r²SCAN+rVV10 run on NaTlTe2 in P-6m2 finished: DOS at EF with SOC = 0.04 per eV per atom
r2SCAN run on Au2NiMg4 in R-3m finished: DOS at EF with SOC = 0.35 per eV per atom
r²SCAN+rVV10 run on CuInSn2Se5 in Cmc21 finished: DOS at EF with SOC = 0.38 per eV per atom
r2SCAN run on In4PdIrBa2 in Amm2 finished: DOS at EF with SOC = 0.46 per eV per atom
r²SCAN+rVV10 run on La2GeTe in Pmmn finished: DOS at EF with SOC = 0.09 per eV per atom
r²SCAN+rVV10 run on Bi3Au2Ca3 in Cmcm finished: DOS at EF with SOC = 0.27 per eV per atom
r2SCAN run on Pt5La2B in I4mm finished: DOS at EF with SOC = 0.24 per eV per atom, cohesive energy Ec including the spin-orbit interaction = 5.89 eV per atom
r2SCAN run on Ta2CoCaN4 in Cmcm finished: DOS at EF with SOC = 0.06 per eV per atom, cohesive energy Ec including the spin-orbit interaction = 6.20 eV per atom